First-principles data

crystal; symmetry; system; theory; remark; result
rock-salt YTe; Fm-3m; -; DFT (r2SCAN); -; elastic modulus C44 10.39 GPa
YTaC₂ (yttrium tantalum carbide); R3̄m; -; DFT (PBEsol); -; Debye temperature (elastic) 580.0 K
CsCdI2Br; Pmmm; +2.4% uniaxial strain along [010], other dimensions held; DFT (PBEsol); -; "mean nearest-neighbour distance 3.107 angstrom; shortest Cs–X distance (X in the first shell) 3.979 angstrom; first-shell Cs bond distance (max.) 4.863 angstrom"
CrVO4-type PVO4; Cmcm; -3.6% uniaxial strain along [100]; DFT (PBE); not the ground state; net magnetic moment μ 0.33 μB/atom
MgI2; R-3m; -2.4% biaxial strain in the (0001) plane; PBE+D4; -; minimum optical phonon frequency ω_min at the Γ point (imaginary modes negative) 66.22 cm⁻¹
BaCaF₂Br₂; R3m; -; SevenNet-l3i5 (machine-learned potential); -; elastic modulus C44 8.80 GPa
Sc2InGaN4; R-3m; -; DFT (PBEsol); -; static dielectric constant κ 44.8
Mg5ZnO6; Cmmm; +1% biaxial strain in the (001) plane; rigid-ion Morse (force field); -; average volume per atom 9.6 Å³ per atom
KNbO3; P4mm; -; HSE06@PBE; -; theoretical band gap 3.48 eV
Ag₉In₂Sb (silver indium antimonide); P2/m; -; DFT (PBEsol); -; average distance from the Sb site to its 12 nearest neighbors 2.968 angstrom
Zn₆MoWN₈ (zinc molybdenum tungsten nitride); Pm; -; DFT (r2SCAN); -; average volume per atom 12.2 Å³ per atom
WS₃ (tungsten sulfide); P4̄2₁m; -; PET-OMat-S (machine-learned potential); doubtful: it includes the strain energy of another functional's geometry; relative energy vs. the P4/nmm polymorph -145.9 meV atom⁻¹